Simulation summary

compound  symmetry  functional  result
monoclinic NiFe  C2/m, monoclinic  r²SCAN  number of 3d electrons per iron atom in filled states 6.7; occupied Fe 3d band center relative to the Fermi level -2.83 eV; number of 3d electrons per nickel atom in filled states 8.8; occupied Ni 3d band center relative to the Fermi level -2.26 eV
monoclinic BiYLi2S4  P2/m, monoclinic  r2SCAN shifted to the HSE06 gap + spin-orbit coupling  n(589 nm) at 9° from the a axis 2.94; refractive index at 589 nm approximately along c* 3.16; nb(589 nm) 3.17